Calculated properties

We ran rVV10 on C3S8 [No. 2] (at 3 GPa) and found that its lowest optical phonon at the zone centre (negative if imaginary) is 51.57 cm⁻¹. We ran DFT-LDA on BaZnGeS4 [No. 11] and found that its calculated band gap is 1.7 eV. We ran GGA-PBEsol on Sr4TaSbN2O6 [Amm2] and found that its median energy of the optical transitions is 7.547 eV. When elpasolite caesium silver bismuth chloride (-1.5% biaxial strain in the (001) plane) is calculated with HSE, the calculated smallest direct gap is 3.863 eV, the hole mass (harmonic mean over directions) is 0.421 m_e, the energy relative to the unstrained cell is 1.950 meV/atom and the mean in-plane stress, positive in tension is -0.648 GPa. When Os2Al3Ga [No. 5] is calculated with GGA-PBEsol, the volume is 14 Å³/atom. When InGeP [P63mc] is calculated with r²SCAN (remark: doubtful), the lattice constant c is 11.47 Å and the shortest distance from In to another atom is 3.009 Å. We ran PBEsol+SOC on TaPd2Cu [P4/mmm] (on the lattice of TaAu2Cu) and found that its density of states within about 0.2 eV of the Fermi level is 0.624 states/eV per atom and its mean Fermi velocity is 4.313 10⁵ m/s. When zirconium nickel stannide (ZrNiSn) [No. 63] is calculated with SCAN+rVV10, the density of states within about 0.2 eV of the Fermi level is 0.703 states/eV per atom. We ran HSE on Ta2MoWSi2C6 [No. 8] (+2.4% biaxial strain in the (001) plane) and found that its volume is 13 Å³/atom. When CdGa4P4Se [No. 160] (on the lattice of CdIn4P4Se) is calculated with HSE, the calculated band gap is 0.7 eV. When Sc4AsSe4 [No. 12] (on the lattice of Sc4AsTe4) is calculated with DFT-LDA, the calculated band gap is 0.0 eV. When L21 FeCo2In is calculated with r2SCAN+SOC, the density of states within about 0.2 eV of the Fermi level is 0.631 states/eV per atom, the largest spin moment on one atom is 3.019 μB and the largest orbital moment on one atom, in size is 0.051 μB.